DFT results

| crystal | space group | case | method | remark | result |
|---|---|---|---|---|---|
| Hf<sub>2</sub>Nb<sub>5</sub> | I4/mmm, no. 139 | - | WC | - | density of states within about 0.2 eV of the Fermi energy 1.508 states/eV per atom |
| Zr<sub>3</sub>Cu | Pm-3m, no. 221 | - | DFT (r2SCAN) | - | density of states within about 0.2 eV of the Fermi energy 1.240 states/eV per atom; ⟨v<sub>F</sub>⟩ 2.770 10⁵ m/s |
| In<sub>3</sub>Ag<sub>2</sub>Co<sub>2</sub>Sb<sub>3</sub> | P3m1, no. 156 | at p = 4 GPa | OFR2 | - | density of states within about 0.2 eV of the Fermi energy 0.493 states/eV per atom |
| PbHg4S5 | I4/mmm | at 2 GPa | hybrid DFT (HSE06) | - | density of states within about 0.2 eV of the Fermi energy 0.144 states/eV per atom |
| W<sub>5</sub>TaNi<sub>2</sub> | P-4m2, no. 115 | - | DFT-PBEsol | - | density of states within about 0.2 eV of the Fermi energy 1.146 states/eV per atom |
| PrNi<sub>5</sub> | P6/mmm, no. 191 | - | PBEsol+SOC | doubtful: the cells may differ in a second way, such as a distortion that only some of them made, so their differences needn't come from the stated change | density of states within about 0.2 eV of the Fermi energy 2.808 states/eV per atom |
| Mn2FeCo | Amm2 | +0.5% biaxial strain in the (001) plane | DFT-PBEsol | - | density of states within about 0.2 eV of the Fermi energy 1.314 states/eV per atom; strain energy per atom 0.919 meV/atom; mean biaxial stress (tension positive) 2.892 GPa |
| Pd2Sn3 | P63/mmc | -4.5% biaxial strain in the (10-10) plane, other dimensions held | r2SCAN+D3(BJ) | - | density of states within about 0.2 eV of the Fermi energy 0.254 states/eV per atom; strain energy per atom 70.83 meV/atom; mean biaxial stress (tension positive) -13.40 GPa |